DFT results

InCr4CoSe8 (F-43m), neutral Cu interstitial, 28-atom cell / N12 / density of electronic states g(E) within roughly 0.4 eV on either side of the Fermi level: 0.492 states/eV per atom / spin polarization around the Fermi energy: 44.16 % / total spin moment m_s of the cell: 20.12 μB / largest local spin magnetic moment μ_spin: 2.839 μB
LiMgPtSb (F4̄3m, No. 216), neutral antisite magnesium on the lithium sublattice, 32-site supercell / vdW-DF / density of electronic states g(E) within roughly 0.4 eV on either side of the Fermi level: 0.237 states/eV per atom
Nb3CN2 (R32) / r2SCAN+rVV10 / density of electronic states g(E) within roughly 0.4 eV on either side of the Fermi level: 0.349 states/eV per atom
Sc₂PdCuAl₄ (Amm2, No. 38), titanium substitutional on scandium (next to 10 Al and 3 Cu), on 1 of 8 sublattice sites / HSE06 / density of electronic states g(E) within roughly 0.4 eV on either side of the Fermi level: 0.274 states/eV per atom
V₃Al₂C (P4₁32, No. 213) / revTPSS / density of electronic states g(E) within roughly 0.4 eV on either side of the Fermi level: 0.524 states/eV per atom
V₃Al (P4/mmm, No. 123), titanium substitutional on vanadium (9-fold site), on 1 of 24 sublattice sites / r2SCAN / density of electronic states g(E) within roughly 0.4 eV on either side of the Fermi level: 0.793 states/eV per atom
Co₂HfSi₂ (I4/mmm, No. 139) / HSE06 / density of electronic states g(E) within roughly 0.4 eV on either side of the Fermi level: 0.288 states/eV per atom
Au₃In₄ (C2/m, No. 12), neutral missing indium atom (6-fold site), 28-site supercell / r2SCAN+D3(BJ) / density of electronic states g(E) within roughly 0.4 eV on either side of the Fermi level: 0.381 states/eV per atom
permingeatite (Cu₃SbSe₄), rhodium substitutional on antimony, on 1 of 4 sublattice sites / GAM / density of electronic states g(E) within roughly 0.4 eV on either side of the Fermi level: 0.384 states/eV per atom
BaCaMgAu₂ (I4̄m2, No. 119), neutral missing calcium atom, 25-site supercell / LDA / density of electronic states g(E) within roughly 0.4 eV on either side of the Fermi level: 0.578 states/eV per atom
Ru₂CoNi₃Al₆ (P3m1, No. 156), neutral missing cobalt atom, 48-site supercell / HSE03 / density of electronic states g(E) within roughly 0.4 eV on either side of the Fermi level: 0.368 states/eV per atom
Zr₂O (P3̄1m, No. 162), neutral missing zirconium atom, 27-site supercell / HISS / density of electronic states g(E) within roughly 0.4 eV on either side of the Fermi level: 0.390 states/eV per atom